DFT results

SiH2F* dissociation to SiH2* and F* on NiSi(010) with mixed Ni/Si termination (indexed with b < a < c); harmonic transition-state theory on rev-vdW-DF2 (remark: this method missed its lab check on barriers); 300 °C reverse rate constant per site at unit coverages, log10(k/s⁻¹) 5.3
TaCl* → Ta* + Cl* bond scission on Al-terminated Al3Ta (110) pre-covered with 17.2 Al nm⁻², 1.4 nm² cell; harmonic transition-state theory on RPBE//rev-vdW-DF2 (remark: the surface itself rearranges; an adsorbed state may be short-lived; a lower path, on which other bonds change too, may exist); 300 °C reverse rate constant per site at unit coverages, log10(k/s⁻¹) 13.0
Langmuir–Hinshelwood step Al(CH3)3* + WO2Cl2* → Al(CH3)3Cl* + WO2Cl* on W(110); harmonic transition-state theory on optB88-vdW//rev-vdW-DF2 (remark: the same calculation in rev-vdW-DF2 missed its lab check on barriers; a bond is so stretched that an adsorbate may be little more than its pieces; close to its periodic image, so may depend on the cell's size; only an estimate, as no saddle converged; further bonds break past the saddle); 300 °C reverse rate constant per site at unit coverages, log10(k/s⁻¹) -8.6
HCOOH* → HCOO* + H* on Ru(10-15) already carrying 5.9 × 10¹⁴ C2H5/cm², 1.35 nm² cell; harmonic transition-state theory on rev-vdW-DF2 (remark: this method missed its lab check on clean surfaces' barriers; the layer rearranges into a lower form than its reference; the layer rearranges into a higher form than its reference, and a lower one may exist; the layer has a lower arrangement that the search missed; the search may have missed a lower arrangement of the layer); 300 °C reverse rate constant per site at unit coverages, log10(k/s⁻¹) 2.1
Rh(C2H4)2* → Rh(C2H4)* + C2H4* on AlCl-precovered (5.9 nm⁻²) Al/Rh-terminated RhAl(110), 1.01 nm² cell; harmonic transition-state theory on RPBE//rev-vdW-DF2 (remark: an adsorbed state may be short-lived; the barrier may be too high, as the path starts above the reactants' lowest state; the layer rearranges into a higher form than its reference, and a lower one may exist; the barrier may be too low, as DFT didn't follow the whole path); 300 °C reverse rate constant per site at unit coverages, log10(k/s⁻¹) -13.3
H elimination from adsorbed cyclo[CH(SiH2)CHCHCHCH] to cyclo[CH(SiH)CHCHCHCH]* and H* on the C54-TiSi2(131) surface terminated by both Si and Ti (axes a < b < c); harmonic transition-state theory on RPBE//rev-vdW-DF2; 300 °C reverse rate constant per site at unit coverages, log10(k/s⁻¹) 4.2
the reaction SiH2I2* → SiHI2* + H* on Si-terminated Mo3Si(110) precovered with 8.9 Si per nm², 1.35 nm² cell; harmonic transition-state theory on RPBE//rev-vdW-DF2 (remark: an adsorbed state may be short-lived; DFT didn't follow the whole path); 300 °C reverse rate constant per site at unit coverages, log10(k/s⁻¹) 3.7
the reaction Rh(EtCp)(CO)2* + H* → Rh(CO)2* + EtCpH* on Rh(111), EtCpH: 1-ethylcyclopentadiene; harmonic transition-state theory on r²SCAN+rVV10//rev-vdW-DF2 (remark: the same calculation in rev-vdW-DF2 missed its lab check on barriers; a ligand is bound by another atom than usual; the path may rise further; only an estimate, as no saddle converged; the slab's lower magnetic state isn't used); 300 °C reverse rate constant per site at unit coverages, log10(k/s⁻¹) 2.4
Si3H8* + Br* → SiH3SiH2SiH2* + HBr* on Si-terminated tetragonal WSi2(112) at a precoverage of 6.4 Br/nm², 1.24 nm² cell; harmonic transition-state theory on optB88-vdW//rev-vdW-DF2 (remark: the same calculation in rev-vdW-DF2 missed its lab check on clean surfaces' barriers; the surface itself rearranges; the layer rearranges into a lower form than its reference; the layer has a lower arrangement that the search missed; the barrier may be too high, as the path starts above the reactants' lowest state; the layer rearranges into a higher form than its reference, and a lower one may exist); 300 °C reverse rate constant per site at unit coverages, log10(k/s⁻¹) 5.3
transfer of one hydrogen atom from AlH(CH3)2* to the surface, leaving Al(CH3)2*, on NiAl(110) (Al/Ni-terminated, 3.2 preadsorbed CH2CHCH2/nm²), 0.94 nm² cell; harmonic transition-state theory on r²SCAN+rVV10//rev-vdW-DF2 (remark: the same calculation in rev-vdW-DF2 missed its lab check on clean surfaces' barriers; the layer rearranges into a lower form than its reference); 300 °C reverse rate constant per site at unit coverages, log10(k/s⁻¹) 10.2
H transfer to the surface, SiH3OC(CH3)(CHC(CH3)(O))* → SiH2OC(CH3)(CHC(CH3)(O))* + H*, on Ir(100); harmonic transition-state theory on RPBE//rev-vdW-DF2 (remark: it probably has a faster way to split; the saddle is mainly another motion than the bond's breaking); 300 °C reverse rate constant per site at unit coverages, log10(k/s⁻¹) -4.8; log10 of the reaction probability per gas-surface collision at 300 °C -8.0
reaction Ti(CH2)(CH3)Cp2* → Ti(CH3)Cp2* + CH2* on Si/Ti-terminated Ti5Si3(0001); harmonic transition-state theory on optB88-vdW//rev-vdW-DF2 (remark: the same calculation in rev-vdW-DF2 missed its lab check on barriers; the program warned about an electronic state; an adsorbate's ring lies on the surface, and has nearly left its metal; the barrier may be far too high, as the path may not begin at the reactant's lowest pose); 300 °C reverse rate constant per site at unit coverages, log10(k/s⁻¹) -11.8
the reaction Ta(NH)I4* → Ta(NH)I3* + I* on N-terminated ε-TaN(10-11); harmonic transition-state theory on optB88-vdW//rev-vdW-DF2 (remark: the same calculation in rev-vdW-DF2 missed its lab check on barriers; a pose with a barely broken bond is lower); 300 °C reverse rate constant per site at unit coverages, log10(k/s⁻¹) 8.3
N2H4* → NH2NH* + H* on Mo(321) already carrying 3.0 × 10¹⁴ (CH3)3CN/cm², 1.67 nm² cell; harmonic transition-state theory on rev-vdW-DF2 (remark: this method missed its lab check on clean surfaces' barriers; the layer rearranges into a lower form than its reference; the layer has a lower arrangement that the search missed; the search may have missed a lower arrangement of the layer); 300 °C reverse rate constant per site at unit coverages, log10(k/s⁻¹) -0.6
bond scission of adsorbed N2O that gives NO* and N* on platinum (111); harmonic transition-state theory on RPBE//rev-vdW-DF2 (remark: an earlier saddle may be higher); 300 °C reverse rate constant per site at unit coverages, log10(k/s⁻¹) 3.9; log10 of the reaction probability per gas-surface collision at 300 °C -11.2
the reaction MoCp2* → Mo(cyclo[CCHCHCHCH])(Cp)* + H* on Si-terminated tetragonal MoSi2(112); harmonic transition-state theory on r²SCAN+rVV10//rev-vdW-DF2 (remark: the same calculation in rev-vdW-DF2 missed its lab check on barriers; an adsorbate's ring lies on the surface, and has nearly left its metal; the barrier may be too low, as DFT didn't follow the whole path); 300 °C reverse rate constant per site at unit coverages, log10(k/s⁻¹) -7.3